{"formula": "C segregant at the O-terminated Ir(111)/SiO2(0001) coincidence interface (SiO2 as α-quartz)", "case": "one solute atom per 0.83 nm², matched at 13:4 surface cells, rotated by 13.9°, SiO2 strained by -0.4% and -0.4%", "xc": "r2SCAN", "remark": "not checked against measurements; an idealized interface, with no sites tried inside the SiO2; the partner has distorted; a lower, rearranged form isn't counted; the fracture surfaces are metastable; the bare oxygen-rich face may have a lower form", "free-surface segregation energy from an interstitial site in bulk Ir (negative if bound) (solute on the Ir fracture surface) [eV]": -2.42}
{"formula": "C at the Ir(111)/TiN(111) coincidence interface with Ti-terminated TiN", "case": "one solute atom per 1.02 nm², matched at 16:13 surface cells, rotated by 13.9°, TiN strained by 0.8% and 0.8%", "xc": "r2SCAN", "remark": "not checked against measurements; an idealized interface, with no sites tried inside the TiN; the conductor would break within itself first", "free-surface segregation energy from an interstitial site in bulk Ir (negative if bound) (solute on the Ir fracture surface) [eV]": -2.41}